According to r²SCAN molecular dynamics, the recoil ejection of O from the surface of initially bare cubic TaN(100), then modified (added O: 10.4 per nm²) (kick along the outward normal to the O atom, which has 2 O-Ta bonds to the surface and is outermost, 0.77 nm² cell at 0 K, one trajectory after a recoil of 9.677 eV) has a m(O) within the atomic spheres at t = 5.14 fs of 0.00 μB, a m(O) within the atomic spheres at t = 11.28 fs of 0.00 μB, a m(O) within the atomic spheres at t = 19.58 fs of 0.93 μB, a m(O) within the atomic spheres at t = 30.57 fs of 1.20 μB, a m(O) within the atomic spheres at t = 44.23 fs of 1.31 μB and a m(O) within the atomic spheres at t = 60.1 fs of 1.36 μB.
According to r²SCAN molecular dynamics, the recoil ejection of O from the surface of fluorinated m-HfO2(-111) (18.3 F/nm²) (kick along the outward normal to the O atom, which has 4 O-Hf bonds to the surface and lies 2.94 Å below the highest atom, 1.31 nm² cell at 0 K, one trajectory after a recoil of 18.95 eV) has a m(O) within the atomic spheres at t = 48.35 fs of 1.35 μB, a m(O) within the atomic spheres at t = 66.13 fs of 1.45 μB, a m(O) within the atomic spheres at t = 89.08 fs of 1.57 μB, a m(O) within the atomic spheres at t = 115.1 fs of 1.57 μB and a m(O) within the atomic spheres at t = 142.24 fs of 1.57 μB.